Computed values

The etch step (*O)3Si(OH) + H2O(g) + H2O(g) → (*O)2Si(OH)2 + *OH + H2O(g) (H2O breaking the Si-O back bond, with a second H2O as the proton's relay) on amorphous SiO2 with 1.4 × 10¹⁴ free OH groups/cm² (at the Si that starts bonded to O at 1.62, O at 1.64, O at 1.64 and O at 1.66 Å, whose 1.66 Å bond breaks, 1.45 nm² cell) was studied in r2SCAN+rVV10 (remark: one patch of a glass that a learned potential made; one site of one small amorphous model; the surface is metastable, as it has a lower form; charges from the smooth valence density), where its Bader charge of the reacting Si atom at the transition state equals 3.21 e.